Calculated properties

gaseous Ti(vinyl)(NMe2)3, name: tris(dimethylamido)(vinyl)titanium by ωB97M-V without VV10//ωB97X-D3(BJ) (remark: not checked against measurements) → rotationally averaged electronic polarisability in the static limit 25.9 Å^3
gaseous Mg(NEtMe)2, name: bis(ethylmethylamido)magnesium by ωB97M-V without VV10//ωB97X-D3(BJ) (remark: not checked against measurements) → rotationally averaged electronic polarisability in the static limit 17.9 Å^3